Calculated properties

## hydrogen-covered 4H-SiC(0001), reaction NH3(g) + H* → NH2* + H2(g) (exchange with a surface group; the two bonds swap partners) at a surface Si atom, 0.98 nm² simulation cell
transition-state theory on RPBE//r2SCAN+rVV10 results
remark: not checked against measurements
log10 of the rate in s⁻¹ per unoccupied site for gas-phase reactant at 1 Torr crossing the barrier at 1100 °C: -4.8
log10 of the rate in s⁻¹ per unoccupied site for gas-phase reactant at 1 Torr crossing the barrier at 1350 °C: -3.6
log10 of the rate in s⁻¹ per unoccupied site for gas-phase reactant at 1 Torr crossing the barrier at 1600 °C: -2.7